DFT results

At the r2SCAN+rVV10 level, a slab model of the orthorhombic Pbcn Hf$_{0.5}$Zr$_{0.5}$O$_{2}$ (100) surface (free-standing, 6 cation layers) (indexed on a 4.9 × 5.7 × 5.2 Å cell, Hf and Zr in alternate planes, at -3% biaxial strain, bare) (remark: not checked against measurements; it may have no barrier to the lower form; only metastable) shows a mean M–(μ_2-O) bond distance on the face with the higher vacuum energy level of 2.05 Å, an average partial charge (Bader) of O with cation coordination number 2 at the higher-vacuum-level termination of -1.28 e, a mean M–(μ_3-O) bond distance on the face with the higher vacuum energy level of 2.09 Å and an average partial charge (Bader) of O with cation coordination number 3 at the higher-vacuum-level termination of -1.32 e.